| Compound | Symmetry | Method | Bulk modulus [GPa] |
|---|---|---|---|
| Ca₄BiTe₂Cl | I4/mmm | DFT (PBEsol) | 36 |
| TiIrRhCu | Pmmm | DFT (PBEsol) | 246 |
| Nb₄V₂CN₅ | P3m1 | PET-OMAD-S (machine-learned potential) | 304 |
| SrMgPt₂Si₂ | P-3m1 | PET-OMAD-S (machine-learned potential) | 93 |